[rev-vdW-DF2] wurtzite SiGe (P63mc), (11-20) surface, 7.9 Å film, hydrogen-capped (remark: doubtful: it includes the strain energy of another functional's geometry): surface formation energy with respect to the bulk and H2 molecules = 0.378 J/m2